Simulation summary

F-terminated m-HfO2(-111) (18.3 F nm⁻²), surface Hf atom (bonded to 3 O, 4 F and H; 2.2 Å below the adsorbate-free surface's top heavy atom) beside intact adsorbed trisilylamine, coverage 0.76 per nm² by HSE06 ΔSCF on r²SCAN+rVV10 geometries (remark: its lab check passed, but had no case like this; the surface is metastable, as it has a lower form; a bond of the surface opens; less sure, as electrons probably drifted into a level that the hole pulls down; less sure for a transition metal in a compound) → Hf 4f7/2 binding energy shift relative to the substrate peak 0.83 eV